Calculated properties

formula & space group & theory & result \\
\hline
C18H17ClO2S & P-1 & r2SCAN+rVV10 shifted to the HSE06 gap & n(0) 1.81; optical dielectric constant 3.29; n at 589 nm 1.87; long-wavelength birefringence 0.263; birefringence at 589 nm 0.299; V_d 20 \\
Cs3PuO4(OH)2·H2O & P21/c & DFT (r2SCAN) & magnetisation μ_0M 0.047 T \\
Tl3PaGe2Te6 & C2/m & r2SCAN+rVV10 & hole effective mass at 7° from the c* axis 0.50 m₀; b-axis hole mass m_h,b 0.78 m₀; hole eff. mass (7° from a) 0.81 m₀ \\
Cu10Al7 & C2/m & DFT (r2SCAN) & (ρλ)_max (worst transport axis) 23.6 ×10⁻¹⁶ Ω m² \\
Y2Au2Sn & P4/mbm & DFT (r2SCAN) & yttrium 4d occupation number per atom 2.1; centroid of the occupied Y 4d PDOS (E_F = 0) -2.76 eV; gold 5d occupation number per atom 9.6; centroid of the occupied Au 5d PDOS (E_F = 0) -5.27 eV; tin 5s occupation number per atom 1.5; centroid of the occupied Sn 5s PDOS (E_F = 0) -7.50 eV \\
intermetallic Ag6Au5Zn & Immm & DFT (r2SCAN) & Re ε_r at 633 nm wavelength -16; imaginary relative permittivity (2nk) at 633 nm 2.9 \\
CaBi(BO3)2 & R-3 & hybrid DFT (HSE06) & calculated minimum direct band gap 2.23 eV \\
Sm3(BO3)S3 & P-1 & DFT (r2SCAN) & principal EFG component V_zz at the B site 2.72 ×10²¹ V/m²; asymmetry parameter η of the B EFG tensor 0.04; B NQCC (absolute value) 2.67 MHz; frequency of the uppermost B NQR line 1.33 MHz \\
Sc5Pt4Al & P4/mmm & DFT (r2SCAN) & modulus of rigidity (G) 43.7 GPa; elastic modulus 118 GPa; Poisson's ratio (μ) 0.34; mass per unit volume 9.49 g cm⁻³; K 125 GPa; Ranganathan–Ostoja-Starzewski anisotropy index 0.95 \\
Sc4CSe3 & Cmmm & DFT (r2SCAN) & calculated bandgap energy 0.00 eV \\
ScPd2 & Pnma & DFT (r2SCAN) & volume-normalised absorption cross-section of a small spherical particle in water over 400–700 nm 14 μm²/μm³; volume-normalised absorption cross-section of a small spherical particle in water over 700–1350 nm 5.9 μm²/μm³ \\
RbLi3Pa4O12 & Im-3 & DFT (r2SCAN) & distance to the convex hull 88 meV per atom; atomization energy per atom 6.57 eV/atom; mass per unit volume 7.28 g cm⁻³; DFT+SOC formation energy -3.333 eV/atom \\
rubidium thallium neptunium oxide (RbTl2Np3O12) & R-3m & r2SCAN shifted to the HSE06 gap & n_o(589 nm) 2.39; refractive index at 589 nm for light polarized along c 2.21 \\
intermetallic Ti8VBi2 & C2/m & DFT (r2SCAN) & Fermi-level DOS projected onto Ti 3d orbitals (per eV per Ti atom) 0.71; Fermi-level DOS projected onto V 3d orbitals (per eV per V atom) 0.42; Fermi-level DOS projected onto Bi 6s orbitals (per eV per Bi atom) 0.009; Fermi-level DOS projected onto Bi 6p orbitals (per eV per Bi atom) 0.076 \\
cesium lead iron bromide (CsPbFe2Br8) & Cm & r2SCAN+U+rVV10 & mean Bader charge on cesium atoms 0.88 e; mean Bader charge on lead atoms 1.21 e; mean Bader charge on iron atoms 1.31 e; mean Bader charge on bromine atoms -0.59 e \\
CoCr2Se3S & Cm & DFT (r2SCAN) & average Bader volume of Co 11.2 Å3; average Bader volume of Cr 10.2 Å3; average Bader volume of Se 24.6 Å3; average Bader volume of S 23.0 Å3 \\